a single O adatom on bare β-Si3N4(0001); r2SCAN+rVV10 (remark: the surface is metastable, as it has a lower form); distance to the nearest N atom (at the easiest hop's saddle) 1.31 Å; height above the clean surface's outermost atom (at the easiest hop's saddle) 0.79 Å; Bader charge (at the easiest hop's saddle) -0.47 e; magnitude of its Hirshfeld spin moment (at the easiest hop's saddle) 0.51 μB